{"compound": "fifth intermediate in the aqueous cleavage of the Si-N bond of Si(NHSiH3)2(NH2)-NH2 (a cluster model of silicon nitride) by water (helped by H2PO4⁻)", "system": "3 further explicit waters, etchant at 1 mol/L, associative path; at this point: adduct", "method": "B3LYP-D4/C-PCM", "interatomic distance r(Si-N) for the bond to the departing group [Å]": 2.006, "new Si–O bond length [Å]": 1.658, "∠(new ligand–central atom–leaving group) [°]": 87}
{"compound": "third transition state in the aqueous cleavage of the Si-N bond of Si(NH2)2(OH)-N(SiH3)2 (a cluster model of silicon nitride) by HF with H3O⁺", "system": "3 further explicit waters, etchant at 1 mol/L, its parts already together, associative path; at this point: Si-O forms", "method": "B3LYP-D4/C-PCM", "interatomic distance r(Si-N) for the bond to the departing group [Å]": 1.751, "imaginary frequency magnitude [1/cm]": 61, "Si···O distance for the bond being formed [Å]": 2.596, "angle between the incoming and leaving groups at the reaction center [°]": 176}